Computed values

We ran HSE06 on r2SCAN geometries on an In atom (bonded to 6 O; 3.37 Å from the defect) at an O vacancy with one H 3.3 Å away (charge -1; as H on metal; the missing O was bonded to 3 In and 1 Zn; the metals nearest to the vacant site are In at 1.8 Å, In at 1.9 Å, In at 2.0 Å, In at 3.4 Å and In at 3.5 Å) in a-In-Zn-O (cation ratio In:Zn = 2:1) (remark: such values missed their lab check, which had only other elements; a learned potential made the glass; metals trap two of the electrons, and in HSE06 such forms are almost never as stable as charge +1) and found that its ¹¹⁵In NMR quadrupolar coupling parameter C_Q is -202 MHz. We ran optB88-vdW//rev-vdW-DF2 on the reaction Ir(acac)(CO)<sub>2</sub>* → Ir(CH<sub>3</sub>C(O)CC(CH<sub>3</sub>)O)(CO)<sub>2</sub>* + H* on Ir(111) precovered with 11.2 Al per nm² (1.61 nm² cell, acac: acetylacetonate) (remark: the same calculation in rev-vdW-DF2 missed its lab check on clean surfaces' barriers; the barrier may be far too high, as the path may not begin at the reactant's lowest pose; the surface itself rearranges; the search may have missed a lower arrangement of the layer; the barrier may be too low, as DFT didn't follow the whole path) and found that its apparent activation barrier, referenced to the gas-phase reactant is -2.79 eV. When the reaction O-H* + O-Co(C5H5)* → (O)2Co* + CpH (later ligand exchange; following O-H* + CoCp2 → O-Co(C5H5)* + CpH; the grafted Co is bonded to one O and two OH of the surface) on hydroxylated α-Al2O3(0001), with 15.3 bridging OH per nm² (1.37 nm² cell) is calculated with rev-vdW-DF2//r2SCAN+rVV10 (remark: r2SCAN+rVV10 missed its lab check on barriers; a spin crossing wasn't calculated; the reference surface isn't in its lowest form; the surface rearranged as it relaxed), the activation barrier, largest rise from a minimum to a saddle is 1.59 eV. We ran HSE06 on Ga<sub>Ge</sub>-Al<sub>Ge</sub> in rutile germanium dioxide [P4<sub>2</sub>/mnm] (charge 0, spin 1, about Cs symmetry, nucleus: O with 2 Ge at 1.85 to 1.89 Å and 1 Al at 1.89 Å, 2.68 Å from the atom with the most spin, mean of 2 alike) and found that its atomic p spin population ρ<sub>p</sub> (PAW sphere) is 0.032 electrons. We ran transition-state theory on r2SCAN+rVV10 on Zn/Cu(111) (single adatom, B step, triangular microfacet) (remark: this method missed its lab check on barriers) and found that its single-path hop rate of a step-attached adatom along the step foot at 25 °C is 1.4e+07 s⁻¹, its single-path hop rate of a step-attached adatom along the step foot at 100 °C is 1.6e+08 s⁻¹, its single-path hop rate of a step-attached adatom along the step foot at 250 °C is 2.4e+09 s⁻¹ and its single-path hop rate of a step-attached adatom along the step foot at 400 °C is 1.1e+10 s⁻¹. We ran r2SCAN on r2SCAN+rVV10 geometries on a C atom (in C3H7O; bonded to H, O and 2 C) of the adsorbed product of the step Ti(OiPr)4 → Ti(OiPr)3* + OiPr* on pristine TiN (100) facet (coverage 0.86 × 10¹⁴ cm⁻²) (remark: not fully relaxed in its magnetic state; the product may have lower forms) and found that its initial-state Bader charge of C (no core hole) is 0.67 e. We ran RPBE ΔSCF on r2SCAN+rVV10 geometries on a C atom (bonded to 3 H and Hf, and to 2 Ru of the surface) of intact adsorbed HfCp2Me2 on bare Ru(0001) (coverage 0.99 per nm²) (remark: not checked against measurements; partly dissociated, with a bond stretched by over 18%) and found that its core-level C 1s binding-energy shift (relative to C bonded to 3 H and Hf in gaseous HfCp2Me2, after adding the adsorbate-free surface's work function) is 1.17 eV. When Bi on Al's site in Al7BN8 [Cm] (an ordered alloy, on the 4b site with 4 N neighbours at a mean 1.88 Å) is calculated with DD-RSH-CAM (remark: spin-orbit coupling matters here, and is left out; a charge may not be stable), the (0/-) charge transition level above the VBM is 4.95 eV and the (0/-) charge transition level below the CBM is 0.95 eV. When an O vacancy (charge 0; 0.9 Å into the amorphous Al2O3 from the interface; nearest its centre are Al at 1.9 Å, Zr at 2.3 Å and O at 2.4 Å) in a stack of amorphous ZrO2 on amorphous Al2O3 is calculated with PBEsol on HSE06 geometries (remark: atoms' shifts narrowly missed their lab check; one small model of the interface; includes a wider rearrangement of the stack), the defect-induced initial-state ΔE<sub>B</sub>(O 1s) for one atom at a distance of 2.9 Å from the defect center is 0.63 eV, the defect-induced initial-state ΔE<sub>B</sub>(O 1s) for one atom at a distance of 3.0 Å from the defect center is 0.22 eV, the defect-induced initial-state ΔE<sub>B</sub>(O 1s) for one atom at a distance of 3.1 Å from the defect center is 0.24 eV, the defect-induced initial-state ΔE<sub>B</sub>(O 1s) for one atom at a distance of 3.3 Å from the defect center is 0.38 eV, the defect-induced ΔE<sub>B</sub>(O 1s) (initial state, one atom 3.4 Å from the defect center, 3rd highest of 3 distinct values there) is -0.21 eV and the defect-induced ΔE<sub>B</sub>(O 1s) (initial state, one atom 3.4 Å from the defect center, 2nd highest of 3 distinct values there) is 0.19 eV. When a Ga atom (bonded to 4 O; 3.45 Å from the defect) at interstitial H (charge +1; as a hydroxyl; nearest metals Ga at 2.5 Å, Zn at 2.5 Å, Zn at 2.8 Å, Ga at 3.0 Å and Zn at 3.3 Å) in amorphous Ga-Zn oxide (Ga:Zn = 1:2) is calculated with r2SCAN (remark: not checked against measurements; a learned potential made the glass; includes a lasting rearrangement of the glass; without the cell's charged background, about 0.2 eV higher per unit of positive charge; with the core hole its sign may differ), the initial-state contribution to the Ga 1s binding energy shift from the average over Ga atoms in the defect-free film is 0.25 eV and the defect-induced initial-state shift in the Ga 1s binding energy of the same atom is -0.03 eV. We ran HSE06 on H interstitial close to the Ge(111)/GeO<sub>2</sub> interface (z = 5.8 Å into a-GeO<sub>2</sub> (z = 0 at interface 1), nearest bonded atoms 1 O at q = +1 and 1 O at q = -1) (remark: one site in one model; the H stays a proton, with its electrons on the stack's own atoms) and found that its net spin polarization N↑ − N↓ in charge state -1 is 0.00 μ_B, its closest-neighbor bond length of the H atom, to O, charge state -1 is 0.975 Å and its Q(H) from IAO analysis, charge state -1 is 0.35 e. When the reaction RuCl4* + Si* → RuCl3* + SiCl* on Ru/Si-terminated CsCl-type RuSi(110) precovered with 14.4 Si per nm² (surface cell area 0.97 nm²) is calculated with RPBE//rev-vdW-DF2 (remark: the surface itself rearranges; only an estimate, as no saddle converged; it binds differently on the clean surface), the change in transition-state energy from the clean surface, with both energies relative to the gas is 1.69 eV. We ran DLPNO-CCSD(T)/CBS//B3LYP-D4 plus ωB97M-V/SMD solvation with no outer waters and a literature proton hydration energy on the acid dissociation [Te(HPO<sub>4</sub>)(OH)<sub>5</sub>]⁻ ⇌ [Te(PO<sub>4</sub>)(OH)<sub>5</sub>]²⁻ + H⁺ in aqueous solution (ligand, in any protonation state: phosphate) (remark: the same calculation in ωB97M-V/SMD missed its lab check; the method's mean absolute error on like measurements is 4.4 log units) and found that its acid dissociation exponent at 25 °C is 8.6. We ran r2SCAN+rVV10 on r2SCAN geometries on the recoil ejection of O from the surface of Si<sub>0.5</sub>Ge<sub>0.5</sub>(100)-(2×1):H, one H per dimer atom, with an added O areal density of 6.5 nm⁻² (outward normal impulse on the oxygen atom, bound to the surface via 2 silicon neighbors and recessed 1.21 Å from the highest atom, 1.22 nm² simulation cell at 0 K) (remark: not checked against measurements) and found that its ΔE for removal of neutral O to infinity (all atoms frozen) is 9.11 eV. When the surface reaction Rh(acac)(CO)<sub>2</sub>* → Rh(CH<sub>3</sub>C(O)CHC(CH<sub>2</sub>)O)(CO)<sub>2</sub>* + H* on the Rh(211) surface carrying 7.9 preadsorbed NH per square nanometre (1.78 nm² cell, acac: acetylacetonate) is calculated with harmonic transition-state theory on r2SCAN+rVV10//rev-vdW-DF2 (remark: the same calculation in rev-vdW-DF2 missed its lab check on clean surfaces' barriers; the slab's lower magnetic state isn't used; may be too fast, as any rise to the separated fragments isn't counted), the decadic logarithm of the forward rate coefficient in s⁻¹ at 200 °C is -1.3, the decadic logarithm of the forward rate coefficient in s⁻¹ at 300 °C is 1.1, the decadic logarithm of the forward rate coefficient in s⁻¹ at 400 °C is 2.7 and the log10 of the reactive sticking coefficient at 300 °C, neglecting site blocking by the layer is 0.0. We ran r2SCAN ΔSCF on r2SCAN+rVV10 geometries on a surface Hf atom (bonded to 7 O, and to F of the adsorbate; 3.7 Å below the adsorbate-free surface's top heavy atom) beside intact adsorbed ClF3 on amorphous HfO2 with 6.7 F per nm² (coverage 0.84 per nm²) (remark: its lab check passed, but had no case like this; one small patch, and a learned potential made the glass; the surface is metastable, as it has a lower form; partly dissociated, with a bond stretched by over 18%; at best metastable, as a reacted form is lower; less sure for a transition metal in a compound) and found that its Hf 4f7/2 binding energy shift relative to the substrate peak is 0.62 eV, its initial-state component of the Hf 4f7/2 binding energy shift with respect to the substrate line is 0.62 eV and its final-state (screening) contribution to the Hf 4f7/2 binding energy shift from the substrate line is 0.00 eV.